{"compound": "cobalt sulfate (CoSO4)", "space_group": "Cmcm", "system": "spin-paired calculation", "method": "DFT (r2SCAN)", "total energy with respect to the ferromagnetically initialised solution [meV per Co atom]": 1651}
{"compound": "CoSnS3", "space_group": "R3c", "system": "no spin", "method": "DFT (LDA)", "remark": "doubtful: it includes the strain energy of another functional's geometry", "total energy with respect to the ferromagnetically initialised solution [meV per Co atom]": -45.67}
{"compound": "Ag2CoSnO4", "space_group": "C2/m", "system": "spins alternating (110) planes", "method": "PW91+U", "remark": "doubtful: it includes the strain energy of another functional's geometry", "total energy with respect to the ferromagnetically initialised solution [meV per Co atom]": -0.18}
{"compound": "LiCdCoF6", "space_group": "P-31c", "system": "spin-paired calculation", "method": "DFT-PBEsol", "total energy with respect to the ferromagnetically initialised solution [meV per Co atom]": -245.1}
{"compound": "L11 CoPt", "space_group": "R-3m", "system": "spins alternating (11-20) planes", "method": "DFT-PBE", "remark": "doubtful: it includes the strain energy of another functional's geometry", "total energy with respect to the ferromagnetically initialised solution [meV per Co atom]": 283.2}
{"compound": "Ag2CoSn", "space_group": "Pm", "system": "opposite spins on successive (010) layers", "method": "WC", "remark": "doubtful: it includes the strain energy of another functional's geometry", "total energy with respect to the ferromagnetically initialised solution [meV per Co atom]": -11.34}
{"compound": "Co", "space_group": "Fm-3m", "system": "spins alternating (001) planes", "method": "DFT (r2SCAN)", "remark": "doubtful: it includes the strain energy of another functional's geometry", "total energy with respect to the ferromagnetically initialised solution [meV per Co atom]": 476.0}
{"compound": "Co3GeSnS2", "space_group": "R-3m", "system": "spin-paired calculation", "method": "DFT (LDA)", "remark": "doubtful: it includes the strain energy of another functional's geometry", "total energy with respect to the ferromagnetically initialised solution [meV per Co atom]": -0.39}
{"compound": "La2Co2O3Se2", "space_group": "I4/mmm", "system": "spin-paired calculation", "method": "DFT-PBE", "remark": "doubtful: it includes the strain energy of another functional's geometry", "total energy with respect to the ferromagnetically initialised solution [meV per Co atom]": 184.9}
{"compound": "WCo2Al", "space_group": "Fm-3m", "system": "spin-paired calculation", "method": "DFT-PBEsol", "total energy with respect to the ferromagnetically initialised solution [meV per Co atom]": 56.86}
{"compound": "Co3Pd", "space_group": "Imm2", "system": "spin-paired calculation", "method": "DFT-PBE", "remark": "doubtful: it includes the strain energy of another functional's geometry", "total energy with respect to the ferromagnetically initialised solution [meV per Co atom]": 414.3}
{"compound": "Co2ZrSnH6", "space_group": "Amm2", "system": "spin-paired calculation", "method": "DFT (r2SCAN)", "remark": "doubtful: it includes the strain energy of another functional's geometry", "total energy with respect to the ferromagnetically initialised solution [meV per Co atom]": 189.2}
{"compound": "TaCo4Al", "space_group": "P-3m1", "system": "spins alternating (11-20) planes", "method": "DFT (LDA)", "remark": "doubtful: it includes the strain energy of another functional's geometry", "total energy with respect to the ferromagnetically initialised solution [meV per Co atom]": -5.50}
{"compound": "LiCo2", "space_group": "P6_3/mmc", "system": "spin-paired calculation", "method": "DFT (LDA)", "remark": "doubtful: it includes the strain energy of another functional's geometry", "total energy with respect to the ferromagnetically initialised solution [meV per Co atom]": 80.54}
{"compound": "CoPdSi", "space_group": "P-62m", "system": "opposite spins on successive (0001) layers", "method": "DFT (r2SCAN)", "remark": "doubtful: it includes the strain energy of another functional's geometry", "total energy with respect to the ferromagnetically initialised solution [meV per Co atom]": 23.40}
{"compound": "Co8Si3Ge", "space_group": "Pm", "system": "spin-paired calculation", "method": "DFT-PBEsol", "remark": "doubtful: it includes the strain energy of another functional's geometry", "total energy with respect to the ferromagnetically initialised solution [meV per Co atom]": 1.93}
{"compound": "CoTa2O6", "space_group": "P42/mnm", "system": "no spin", "method": "revTPSS", "remark": "doubtful: it includes the strain energy of another functional's geometry", "total energy with respect to the ferromagnetically initialised solution [meV per Co atom]": 812.3}
{"compound": "CoAl", "space_group": "R-3m", "system": "spins alternating (10-11) planes", "method": "DFT (LDA)", "remark": "doubtful: it includes the strain energy of another functional's geometry", "total energy with respect to the ferromagnetically initialised solution [meV per Co atom]": -11.44}
{"compound": "Co3Zn2", "space_group": "R-3m", "system": "spins alternating (11-20) planes", "method": "DFT-PBEsol", "remark": "doubtful: it includes the strain energy of another functional's geometry", "total energy with respect to the ferromagnetically initialised solution [meV per Co atom]": 99.25}
{"compound": "AuCo2Sn", "space_group": "P-6m2", "system": "opposite spins on successive (0001) layers", "method": "DFT-PBE", "remark": "doubtful: it includes the strain energy of another functional's geometry", "total energy with respect to the ferromagnetically initialised solution [meV per Co atom]": 205.7}
{"compound": "BaLaCo2O6", "space_group": "P4/mmm", "system": "opposite spins on successive (001) layers", "method": "DFT (r2SCAN)", "remark": "doubtful: it includes the strain energy of another functional's geometry", "total energy with respect to the ferromagnetically initialised solution [meV per Co atom]": 165.2}
{"compound": "Co3Pd2", "space_group": "I4/mmm", "system": "spin-paired calculation", "method": "DFT (LDA)", "remark": "doubtful: it includes the strain energy of another functional's geometry", "total energy with respect to the ferromagnetically initialised solution [meV per Co atom]": 289.7}
{"compound": "TaNbCo4", "space_group": "F-43m", "system": "spin-paired calculation", "method": "rSCAN", "remark": "doubtful: it includes the strain energy of another functional's geometry", "total energy with respect to the ferromagnetically initialised solution [meV per Co atom]": 58.79}
{"compound": "CoPd", "space_group": "P3m1", "system": "spin-paired calculation", "method": "DFT-PBE", "remark": "doubtful", "total energy with respect to the ferromagnetically initialised solution [meV per Co atom]": 441.0}
{"compound": "Co6TaGeSi", "space_group": "P-6", "system": "opposite spins on successive (0001) layers", "method": "revTPSS", "remark": "doubtful: it includes the strain energy of another functional's geometry", "total energy with respect to the ferromagnetically initialised solution [meV per Co atom]": 17.60}
{"compound": "WCoGe", "space_group": "P-62m", "system": "opposite spins on successive (0001) layers", "method": "DFT (r2SCAN)", "remark": "doubtful: it includes the strain energy of another functional's geometry", "total energy with respect to the ferromagnetically initialised solution [meV per Co atom]": 93.34}
{"compound": "Co3Si", "space_group": "P63/mmc", "system": "spins alternating (0001) planes", "method": "DFT-PBE", "remark": "doubtful: it includes the strain energy of another functional's geometry", "total energy with respect to the ferromagnetically initialised solution [meV per Co atom]": 10.50}
{"compound": "Ba2CoS2Br2", "space_group": "I4/mmm", "system": "spin-paired calculation", "method": "DFT (r2SCAN)", "remark": "doubtful: it includes the strain energy of another functional's geometry", "total energy with respect to the ferromagnetically initialised solution [meV per Co atom]": 796.9}
{"compound": "cubic perovskite SrCoO3", "space_group": "Pm-3m", "system": "spins alternating (110) planes", "method": "AM05", "remark": "doubtful: it includes the strain energy of another functional's geometry", "total energy with respect to the ferromagnetically initialised solution [meV per Co atom]": 212.1}
{"compound": "LiCoF4", "space_group": "P21/c", "system": "no spin", "method": "PBE+U", "remark": "doubtful: it includes the strain energy of another functional's geometry", "total energy with respect to the ferromagnetically initialised solution [meV per Co atom]": 560.4}
{"compound": "CoZn", "space_group": "P6/mmm", "system": "spin-paired calculation", "method": "DFT-PBEsol", "remark": "doubtful: it includes the strain energy of another functional's geometry", "total energy with respect to the ferromagnetically initialised solution [meV per Co atom]": 124.2}
{"compound": "SrY2CoO5", "space_group": "Immm", "system": "spin-paired calculation", "method": "revPBE", "remark": "doubtful: it includes the strain energy of another functional's geometry", "total energy with respect to the ferromagnetically initialised solution [meV per Co atom]": 657.2}